Computed values

* Ba2Cd3Ge [R-3m]: r2SCAN c33 53.64 GPa, c44 19.90 GPa, Voigt-Reuss-Hill Poisson ratio ν_VRH 0.289, longitudinal acoustic velocity (polycrystalline average) 3.092 km/s, polycrystalline shear wave velocity 1.683 km/s, θD^el 183.0 K
* Ga2SbSe4 [I4/m]: HSE06 c33 77.83 GPa, c44 5.83 GPa, Voigt-Reuss-Hill Poisson ratio ν_VRH 0.207, longitudinal acoustic velocity (polycrystalline average) 2.539 km/s, polycrystalline shear wave velocity 1.544 km/s, θD^el 169.3 K
* ordered Ga0.25Al0.75Sb [I-42m]: PBEsol c33 80.56 GPa, c44 37.33 GPa, Voigt-Reuss-Hill Poisson ratio ν_VRH 0.268, Vickers hardness HV from an empirical formula 4.424 GPa, longitudinal acoustic velocity (polycrystalline average) 4.511 km/s, polycrystalline shear wave velocity 2.541 km/s
* Cu2MgSrGe2 [P-3m1]: PBEsol c33 98.91 GPa, c44 38.11 GPa, ħω_p (directional average) 4.774 eV, Drude plasma frequency for light polarized in the basal plane 4.994 eV, unscreened plasma frequency along c 4.300 eV, ρ × λ (directional average) 14.34 10⁻¹⁶ Ω m²
* V2TiTa3C6 [P4mm]: PBEsol c33 730.1 GPa, c44 184.5 GPa, Voigt-Reuss-Hill Poisson ratio ν_VRH 0.214, longitudinal acoustic velocity (polycrystalline average) 7.716 km/s, polycrystalline shear wave velocity 4.655 km/s, θD^el 708.0 K
* Pt2S3Te [P3m1]: rVV10 c33 36.13 GPa, c44 26.67 GPa, Voigt-Reuss-Hill Poisson ratio ν_VRH 0.251
* Al2AgLiSe4 [I-4]: LDA c33 64.63 GPa, c44 24.13 GPa, Voigt-Reuss-Hill Poisson ratio ν_VRH 0.351, longitudinal acoustic velocity (polycrystalline average) 4.170 km/s, polycrystalline shear wave velocity 1.997 km/s, θD^el 235.0 K
* AlPd3 [P4/mbm]: PBEsol c33 249.4 GPa, c44 83.28 GPa, Voigt-Reuss-Hill Poisson ratio ν_VRH 0.343, longitudinal acoustic velocity (polycrystalline average) 5.202 km/s, polycrystalline shear wave velocity 2.541 km/s, θD^el 350.0 K
* ZrMoN [P4/nmm]: PBEsol c33 490.7 GPa, c44 114.4 GPa, Voigt-Reuss-Hill Poisson ratio ν_VRH 0.266, longitudinal acoustic velocity (polycrystalline average) 7.362 km/s, polycrystalline shear wave velocity 4.158 km/s, θD^el 583.0 K
* GaZn3Ba [I4mm]: HSEsol c33 69.64 GPa, c44 34.89 GPa, Voigt-Reuss-Hill Poisson ratio ν_VRH 0.264, longitudinal acoustic velocity (polycrystalline average) 3.803 km/s, polycrystalline shear wave velocity 2.155 km/s, θD^el 256.0 K
* Al3Ru4Ti [I4/mmm]: PBEsol c33 362.9 GPa, c44 113.6 GPa, Voigt-Reuss-Hill Poisson ratio ν_VRH 0.289, longitudinal acoustic velocity (polycrystalline average) 6.705 km/s, polycrystalline shear wave velocity 3.652 km/s, θD^el 510.3 K
* GaSc2Y3N6 [P3m1]: PBEsol c33 368.0 GPa, c44 98.89 GPa, Voigt-Reuss-Hill Poisson ratio ν_VRH 0.276, longitudinal acoustic velocity (polycrystalline average) 7.472 km/s, polycrystalline shear wave velocity 4.154 km/s, θD^el 594.9 K
* Nb2Ta4C3 [P31m]: PBEsol c33 500.0 GPa, c44 120.3 GPa, Voigt-Reuss-Hill Poisson ratio ν_VRH 0.277, longitudinal acoustic velocity (polycrystalline average) 5.894 km/s, polycrystalline shear wave velocity 3.276 km/s, θD^el 454.2 K
* GaScAg2Se4 [I-4]: PBE0 c33 65.66 GPa, c44 16.26 GPa, Voigt-Reuss-Hill Poisson ratio ν_VRH 0.385, longitudinal acoustic velocity (polycrystalline average) 3.696 km/s, polycrystalline shear wave velocity 1.598 km/s, θD^el 180.2 K
* HfScC2 [P63/mmc]: PBEsol c33 266.0 GPa, c44 156.9 GPa, Voigt-Reuss-Hill Poisson ratio ν_VRH 0.265, longitudinal acoustic velocity (polycrystalline average) 6.440 km/s, polycrystalline shear wave velocity 3.643 km/s, θD^el 522.4 K
* SrMgCuGa [R3m]: PBEsol c33 42.39 GPa, c44 15.40 GPa, ħω_p (directional average) 4.753 eV, Drude plasma frequency for light polarized in the basal plane 5.352 eV, unscreened plasma frequency along c 3.239 eV, ρ × λ (directional average) 13.88 10⁻¹⁶ Ω m²
* ilmenite-type CaPbO3 [R-3]: PBE0 c33 156.1 GPa, c44 49.95 GPa, Voigt-Reuss-Hill Poisson ratio ν_VRH 0.316, longitudinal acoustic velocity (polycrystalline average) 5.243 km/s, polycrystalline shear wave velocity 2.719 km/s, θD^el 372.9 K
* In2WTi5 [I4/mmm]: PBEsol c33 159.4 GPa, c44 78.09 GPa, Voigt-Reuss-Hill Poisson ratio ν_VRH 0.314, longitudinal acoustic velocity (polycrystalline average) 5.065 km/s, polycrystalline shear wave velocity 2.640 km/s, θD^el 340.5 K
* InPO4 [I41/amd]: LDA c33 420.1 GPa, c44 74.56 GPa, Voigt-Reuss-Hill Poisson ratio ν_VRH 0.329, longitudinal acoustic velocity (polycrystalline average) 6.959 km/s, polycrystalline shear wave velocity 3.514 km/s, θD^el 532.1 K
* Pt2Cu3Ag [P3m1]: PBEsol c33 305.6 GPa, c44 48.77 GPa, ħω_p (directional average) 6.947 eV, Drude plasma frequency for light polarized in the basal plane 7.516 eV, unscreened plasma frequency along c 5.642 eV, ρ × λ (directional average) 8.647 10⁻¹⁶ Ω m²
* Ta2RhCo [P4/mmm]: PBEsol c33 400.1 GPa, c44 111.6 GPa, ħω_p (directional average) 6.144 eV, Drude plasma frequency for light polarized in the basal plane 6.467 eV, unscreened plasma frequency along c 5.441 eV, ρ × λ (directional average) 6.954 10⁻¹⁶ Ω m²
* RbAlC2O6 [R-3]: PBEsol c33 64.19 GPa, c44 19.24 GPa, Voigt-Reuss-Hill Poisson ratio ν_VRH 0.271, longitudinal acoustic velocity (polycrystalline average) 5.925 km/s, polycrystalline shear wave velocity 3.321 km/s, θD^el 478.7 K
* Bi2O2Se [I4/mmm], pressure: 10 GPa: r2SCAN c33 187.2 GPa, c44 38.78 GPa, Voigt-Reuss-Hill Poisson ratio ν_VRH 0.324, longitudinal acoustic velocity (polycrystalline average) 4.428 km/s, polycrystalline shear wave velocity 2.259 km/s, θD^el 293.2 K [observed: Bi2O2Se (I4/mmm) at ambient pressure: Poisson's ratio = 0.36, longitudinal speed of sound = 3541 m/s, transverse speed of sound = 1637 m/s]
* Ti5WC4Si2 [P3m1]: PBEsol c33 384.1 GPa, c44 182.5 GPa, Voigt-Reuss-Hill Poisson ratio ν_VRH 0.213, longitudinal acoustic velocity (polycrystalline average) 8.136 km/s, polycrystalline shear wave velocity 4.911 km/s, θD^el 712.3 K